Task: estimate the vdW-DF2 result for hafnium molybdate (HfMo2O8) (#164) (-1.2% biaxial strain in the (0001) plane).
Answer: strain energy per atom 1.861 meV/atom and average in-plane stress (σ_xx + σ_yy)/2 (tensile > 0) -1.448 GPa